First-principles data

- bct Sn (I4/mmm), started as Immm: PBEsol density of states within about 0.2 eV of the Fermi energy 0.534 states/eV per atom, mean Fermi velocity ⟨v$_F$⟩ 15.29 10⁵ m/s, E − E$_β$-Sn 24.81 meV per atom
- Ti3NiSi4 (Pm), +2% biaxial strain in the (001) plane, other dimensions held: PBEsol density of states within about 0.2 eV of the Fermi energy 0.508 states/eV per atom, strain energy 11.24 meV per atom, average of the two in-plane principal stresses (tension taken as positive) 6.484 GPa
- LaNi$_2$Ge$_2$ (I4/mmm): PBE density of states within about 0.2 eV of the Fermi energy 0.813 states/eV per atom, free-carrier plasma energy averaged over all directions 4.441 eV, ω$_p$ (basal plane) 4.037 eV, c-axis Drude plasma frequency 5.154 eV, ⟨ρλ⟩ (orientational average) 11.73 10⁻¹⁶ Ω m², in-plane ρλ product 13.12 10⁻¹⁶ Ω m²
- ordered Si$_{0.5}$Sn$_{0.5}$ (Cm): PBEsol (remark: doubtful) density of states within about 0.2 eV of the Fermi energy 0.076 states/eV per atom
- PbTiCSe (P3m1): PBE density of states within about 0.2 eV of the Fermi energy 0.429 states/eV per atom, mean Fermi velocity ⟨v$_F$⟩ 5.931 10⁵ m/s
- CoNiTe$_2$ (P$\bar{3}$m1): LDA density of states within about 0.2 eV of the Fermi energy 0.737 states/eV per atom, mean Fermi velocity ⟨v$_F$⟩ 3.532 10⁵ m/s
- WAl$_2$ (Cmmm): LDA density of states within about 0.2 eV of the Fermi energy 0.576 states/eV per atom
- Pd2Au3Ag (C2/m): vdW-DF2 density of states within about 0.2 eV of the Fermi energy 0.366 states/eV per atom